First-principles data

With DFT-r2SCAN, we obtain for indium replacing silicon in SnCdSiO$_5$ (C2/c, monoclinic) (1 out of 4) an a-axis length of 6.821 Å, a b of 8.893 Å, a lattice parameter c of 7.421 Å, a ⟨d⟩ from the doped site to its 4 NNs of 2.019 Å and a relative change in mean atomic volume of 3.882 %.
With DFT-r2SCAN, we obtain for scandium replacing cobalt in CoTlF$_6$ (R$\bar{3}$, rhombohedral) (1 out of 4) an a-axis length of 5.148 Å, a lattice parameter c of 14.47 Å, a ⟨d⟩ from the doped site to its 6 NNs of 2.008 Å and a relative change in mean atomic volume of 3.145 %.
Calculations on a (100)-oriented film of Al$_8$Cu (film thickness ~8 Å, {110}-oriented with respect to the parent cubic axes) with DFT-PBEsol yield an a-axis length of 3.943 Å, a b of 8.413 Å, an average nearest-neighbor distance ⟨d$_{NN}$⟩ of 2.675 Å and a vertical distance between the top and bottom atoms of 6.716 Å.
Calculations on bismuth replacing iridium (site 1 of 2) in Ir$_2$Si (Pnma, orthorhombic) (1 out of 16) with DFT-r2SCAN yield an a-axis length of 5.500 Å, a b of 4.007 Å, a lattice parameter c of 7.641 Å, a ⟨d⟩ from the doped site to its 13 NNs of 2.873 Å and a relative change in mean atomic volume of 4.311 %.